First-principles data

crystal	space group	functional	result	expt.
FePO4	I-4	r2SCAN meta-GGA	density 2.51 g/cm³; energy above competing phases 22 meV/atom; cohesive energy 5.33 eV/atom	FePO4 (phase not stated): density 3.04 g/cm³
Cs2 F6 Ni1 Pd1	P4/mmm	r2SCAN+U	density 5.76 g/cm³; energy above competing phases 25 meV/atom	-
Li4 O6 Sb1 Sc1	C2	r2SCAN meta-GGA	density 4.13 g/cm³; energy above competing phases 8 meV/atom; cohesive energy 4.92 eV/atom	-
Al1 Ti2 Zr1	Cmcm	GGA-PBE	density 4.87 g/cm³; energy above competing phases 25 meV/atom; cohesive energy 5.31 eV/atom; states at Fermi level 0.68 per eV per atom	-
ordered Rb0.5Li0.5SbO3	P-31m	r2SCAN+rVV10	density 4.55 g/cm³; energy above competing phases 3 meV/atom	-
C20 F5 O2 Sb3	P1	r2SCAN+rVV10	density 3.41 g/cm³; energy above competing phases 24 meV/atom; cohesive energy 6.46 eV/atom; states at Fermi level 0.00 per eV per atom	-
Ba4 O12 Si1 Ti3	R-3m	r2SCAN meta-GGA	density 5.78 g/cm³; energy above competing phases 48 meV/atom; cohesive energy 6.37 eV/atom	-
Cs3 Fe2 O6 Y1	P-3m1	r2SCAN+U	density 4.43 g/cm³; energy above competing phases 200 meV/atom	-
Fe3 Ni3 O8	Cm	r2SCAN+U	density 5.32 g/cm³	-
Li7SbTe2	I4/mmm	r2SCAN+rVV10	density 3.43 g/cm³; energy above competing phases 18 meV/atom; cohesive energy 2.89 eV/atom	-
rubidium trichloromanganate (RbMnCl3)	P63/mmc	r2SCAN+U	density 3.01 g/cm³; energy above competing phases 5 meV/atom	RbMnCl3 (hexagonal, P63/mmc): density 3.11 g/cm³ (single crystal)
Bi1 Br6 Cs2	Fm-3m	r2SCAN+rVV10	density 4.93 g/cm³; energy above competing phases 27 meV/atom; cohesive energy 2.77 eV/atom; states at Fermi level 0.42 per eV per atom	-